Calculated properties

[LDA] wurtzite AlN with Zn on 8.33% of the cation sites and Ti on 8.33% of the cation sites, stress-free, one quasi-random Al40Zn4Ti4N48 cell, single domain (remark: the same calculation in r2SCAN+rVV10 missed its lab check): piezoelectric modulus d33 = 8.6 pm/V, piezoelectric modulus d31 = -3.3 pm/V, piezoelectric modulus d15 = -3.0 pm/V, effective piezoelectric coefficient d33,f of a clamped film along c = 6.03 pm/V
[PBEsol] Ca-Zr co-doped wurtzite GaN with 16.7% Ca and 16.7% Zr on the cation sites, zero stress, single Ga32Ca8Zr8N48 SQS, monodomain state (remark: the same calculation in r2SCAN+rVV10 missed its lab check): piezoelectric modulus d33 = 13.4 pm/V, piezoelectric modulus d31 = -5.8 pm/V, piezoelectric modulus d15 = -5.0 pm/V, effective piezoelectric coefficient d33,f of a clamped film along c = 7.24 pm/V
[r²SCAN+rVV10] Zn-doped wurtzite GaN with 18.8% cation substitution and compensating N vacancies on 6.25% of N sites, zero stress, single Ga39Zn9N45 SQS, monodomain state (remark: this method missed its lab check): piezoelectric modulus d33 = 3.8 pm/V, piezoelectric modulus d31 = -2.0 pm/V, piezoelectric modulus d15 = -4.0 pm/V, effective piezoelectric coefficient d33,f of a clamped film along c = 2.69 pm/V
[LDA] wurtzite GaN with Zn on 8.33% of the cation sites and Ta on 4.17% of the cation sites, stress-free, one quasi-random Ga42Zn4Ta2N48 cell, single domain (remark: the same calculation in r2SCAN+rVV10 missed its lab check): piezoelectric modulus d33 = 3.3 pm/V, piezoelectric modulus d31 = -1.7 pm/V, piezoelectric modulus d15 = -3.4 pm/V, effective piezoelectric coefficient d33,f of a clamped film along c = 2.39 pm/V
[r²SCAN+rVV10] Mg-Zr co-doped wurtzite Al0.75Sc0.25N with 8.33% Mg and 8.33% Zr on the cation sites, zero stress, single Al28Sc12Zr4Mg4N48 SQS, monodomain state (remark: this method missed its lab check): piezoelectric modulus d33 = 29.6 pm/V, piezoelectric modulus d31 = -10.6 pm/V, piezoelectric modulus d15 = -2.6 pm/V, effective piezoelectric coefficient d33,f of a clamped film along c = 14.59 pm/V
[r²SCAN+rVV10] Mg-Ge co-doped wurtzite GaN with 16.7% Mg and 16.7% Ge on the cation sites, zero stress, single Ga32Mg8Ge8N48 SQS, monodomain state (remark: this method missed its lab check): piezoelectric modulus d33 = 3.4 pm/V, piezoelectric modulus d31 = -1.7 pm/V, piezoelectric modulus d15 = -3.4 pm/V, effective piezoelectric coefficient d33,f of a clamped film along c = 2.52 pm/V
[r²SCAN+rVV10] polar orthorhombic (Pca21) HfO2 with Y on 6.25% of the cation sites and compensating vacancies on 1.56% of the O sites, cell and ions relaxed to zero stress, single Hf30Y2O63 SQS cell, single-domain state, 1 along the long axis, 3 along P measured from the fluorite phase (remark: not checked against measurements): piezoelectric modulus d33 = -2.2 pm/V, piezoelectric modulus d31 = -2.0 pm/V, piezoelectric modulus d32 = -2.0 pm/V, piezoelectric modulus d15 = -2.2 pm/V, piezoelectric modulus d24 = 6.6 pm/V, effective piezoelectric coefficient d33,f of a clamped film along c = -3.44 pm/V
[r²SCAN+rVV10] wurtzite-type Al0.75Sc0.25N doped with beryllium on 2.08% of the cation sites and oxygen on 2.08% of the anion sites, zero stress, single Al35Sc12BeN47O SQS, monodomain state (remark: this method missed its lab check): piezoelectric modulus d33 = 15.2 pm/V, piezoelectric modulus d31 = -5.6 pm/V, piezoelectric modulus d15 = -2.4 pm/V, effective piezoelectric coefficient d33,f of a clamped film along c = 9.33 pm/V
[r2SCAN] wurtzite ZnO doped with 4.17% Mg on the cation sites, zero stress, single Zn46Mg2O48 SQS, monodomain state (remark: the same calculation in r2SCAN+rVV10 missed its lab check): piezoelectric modulus d33 = 11.8 pm/V, piezoelectric modulus d31 = -5.8 pm/V, piezoelectric modulus d15 = -12.8 pm/V, effective piezoelectric coefficient d33,f of a clamped film along c = 5.83 pm/V
[HSE06] polar orthorhombic (Pca21) ZrO2 with Sr on 3.12% of the cation sites and Ta on 6.25% of the cation sites, cell and ions relaxed to zero stress, single Zr29Ta2SrO64 SQS cell, single-domain state, 1 along the long axis, 3 along P measured from the fluorite phase (remark: not checked against measurements): piezoelectric modulus d33 = -1.6 pm/V, piezoelectric modulus d31 = -5.6 pm/V, piezoelectric modulus d32 = -2.3 pm/V, piezoelectric modulus d15 = -4.0 pm/V, piezoelectric modulus d24 = 8.1 pm/V, effective piezoelectric coefficient d33,f of a clamped film along c = -3.79 pm/V
[PBEsol] wurtzite GaN with Zn on 4.17% of the cation sites and Zr on 4.17% of the cation sites, stress-free, one quasi-random Ga44Zn2Zr2N48 cell, single domain (remark: the same calculation in r2SCAN+rVV10 missed its lab check): piezoelectric modulus d33 = 3.5 pm/V, piezoelectric modulus d31 = -1.7 pm/V, piezoelectric modulus d15 = -3.4 pm/V, effective piezoelectric coefficient d33,f of a clamped film along c = 2.49 pm/V
[LDA] wurtzite-type AlN doped with calcium on 4.17% of the cation sites and oxygen on 4.17% of the anion sites, zero stress, single Al46Ca2N46O2 SQS, monodomain state (remark: the same calculation in r2SCAN+rVV10 missed its lab check): piezoelectric modulus d33 = 7.3 pm/V, piezoelectric modulus d31 = -3.0 pm/V, piezoelectric modulus d15 = -3.5 pm/V, effective piezoelectric coefficient d33,f of a clamped film along c = 5.23 pm/V
[r²SCAN+rVV10] wurtzite GaN with Mg on 12.5% of the cation sites and Mo on 4.17% of the cation sites, stress-free, one quasi-random Ga40Mg6Mo2N48 cell, single domain (remark: this method missed its lab check): piezoelectric modulus d33 = 4.1 pm/V, piezoelectric modulus d31 = -1.8 pm/V, piezoelectric modulus d15 = -3.1 pm/V, effective piezoelectric coefficient d33,f of a clamped film along c = 3.03 pm/V
[r²SCAN+rVV10] wurtzite AlN with Lu on 8.33% of the cation sites, stress-free, one quasi-random Al44Lu4N48 cell, single domain (remark: this method missed its lab check): piezoelectric modulus d33 = 7.3 pm/V, piezoelectric modulus d31 = -2.9 pm/V, piezoelectric modulus d15 = -2.7 pm/V, effective piezoelectric coefficient d33,f of a clamped film along c = 5.17 pm/V
[r²SCAN+rVV10] Li-Nb co-doped wurtzite GaN with 16.7% Li and 16.7% Nb on the cation sites, zero stress, single Ga32Li8Nb8N48 SQS, monodomain state (remark: this method missed its lab check; the gap is narrow, which makes responses unsure): piezoelectric modulus d33 = 8.4 pm/V, piezoelectric modulus d31 = -3.0 pm/V, piezoelectric modulus d15 = -3.1 pm/V, effective piezoelectric coefficient d33,f of a clamped film along c = 5.78 pm/V
[LDA] lanthanum- and gadolinium-doped Pca2_1 Hf0.5Zr0.5O2 with the two dopants on 3.12% and 3.12% of the cation sites respectively and 1.56% of the O sites vacant for charge compensation, cell and ions relaxed to zero stress, single Hf15Zr15LaGdO63 SQS cell, single-domain state, 1 along the long axis, 3 along P measured from the fluorite phase (remark: not checked against measurements): piezoelectric modulus d33 = -3.6 pm/V, piezoelectric modulus d31 = -0.3 pm/V, piezoelectric modulus d32 = -3.1 pm/V, piezoelectric modulus d15 = -1.5 pm/V, piezoelectric modulus d24 = 8.2 pm/V, effective piezoelectric coefficient d33,f of a clamped film along c = -4.78 pm/V